amorphous SiO$_2$ with 4.1 OH per 100 Å² of surface, reaction [C5H13O2Si]* + Ru(tmm)(CO)3 → [C5H13O2Si]Ru(tmm)(CO)2* + CO (Ru(tmm)(CO)3 = tricarbonyl(trimethylenemethane)ruthenium) at a full inhibitor layer of trimethoxy(propyl)silane (bound by Si(nPr)(OMe)3 + H* → SiC5H13O2* + CH4O; 2.8 per nm²), less one molecule per cell,, 1.45 nm² cell
functional: HSE06-D3(BJ)//r2SCAN+rVV10
remark: not checked against measurements; an unconfirmed saddle; one patch of a glass that a learned potential made; the slab has a lower form
apparent barrier (transition state vs. separated reactants): 1.37 eV
E$_a$ from the adsorbed state: 2.21 eV

pristine Ru(0001), reaction Hf(NMe2)4 → C8H23HfN4* + H* (by C-H scission; Hf(NMe2)4 = tetrakis(dimethylamido)hafnium) at a full inhibitor layer of diethyl sulfide (bound by Et2S → C2H5S* + C2H5*; 2.5 per nm²), less one molecule per cell,, 1.57 nm² cell
functional: r2SCAN+rVV10
remark: not checked against measurements; the inhibitors move aside, over an unknown barrier
apparent barrier (transition state vs. separated reactants): -0.50 eV
E$_a$ from the adsorbed state: 0.77 eV
shift of the transition-state energy by the inhibitor, inhibited less uninhibited surface, each at its best site: 3.07 eV

amorphous Si$_3$N$_4$ with surface densities of 4.3 NH$_2$ and 4.3 NH per nm², reaction Ru(tmm)(CO)3 → Ru(tmm)(CO)2* + CO (Ru(tmm)(CO)3 = tricarbonyl(trimethylenemethane)ruthenium) at a full inhibitor layer of benzenethiol (bound by PhSH + NH2* → C6H5S* + NH3; 3.4 per nm²), less one molecule per cell,, 1.16 nm² cell
functional: r2SCAN+rVV10
remark: not checked against measurements; an unconfirmed saddle; its edge-sharing tetrahedra may be unusually reactive; one patch of a glass that a learned potential made; the slab has a lower form
apparent barrier (transition state vs. separated reactants): 1.67 eV
E$_a$ from the adsorbed state: 2.19 eV
shift of the transition-state energy by the inhibitor, inhibited less uninhibited surface, each at its best site: 0.75 eV

amorphous Al$_2$O$_3$ with 7.2 OH per 100 Å² of surface, reaction O-[C4H12NSi]* + WF6 → O-WF5* + [C4H12NSi]F at a full inhibitor layer of bis(dimethylamino)dimethylsilane (bound by SiMe2(NMe2)2 + H* → SiC4H12N* + C2H7N; 1.8 per nm²), 1.11 nm² cell
functional: rev-vdW-DF2//r2SCAN+rVV10
remark: not checked against measurements; an unconfirmed saddle; one patch of a glass that a learned potential made; the slab has a lower form
apparent barrier (transition state vs. separated reactants): 1.07 eV
E$_a$ from the adsorbed state: 1.37 eV